First-principles data

Q: What does HSE06 hybrid DFT give for a (11-20) slab of K4NaAt5 [R-3m] (10.0 Å film)?
A: The ionization energy is 5.82 eV.

Q: What does r2SCAN meta-GGA give for an atomically thin sheet of AsSe2 [C2] (1 layer)?
A: The ionization energy is 5.49 eV.

Q: What does LAK give for a sheet of WMoS3Se [P2/m] (2 layers)?
A: The ionization energy is 5.82 eV.

Task: estimate the DFT (PBEsol) result for a (11-20) slab of cesium dibromoiodate(I) [R-3m] (16.1 Å film).
Answer: ionization energy 5.77 eV

Task: estimate the r²SCAN+D3(BJ) result for an atomically thin sheet of InGaSe2 [C2/m] (2 layers).
Answer: ionization energy 5.82 eV

Q: What does HISS give for the (100) surface of RbSrCl3 [Pnma] (7.9 Å film)?
A: The ionization energy is 8.26 eV.

Task: estimate the DFT (PBEsol) result for a (010) slab of MgCdZnTe3 (about 9 Å thick (on the ordered crystal's own axes), with S for the outermost Te).
Answer: ionization energy 5.59 eV

Q: What does r²SCAN+rVV10 give for a (001) slab of Cu2ZrS3 [C2/m] (12.8 Å film)?
A: The ionization energy is 4.78 eV.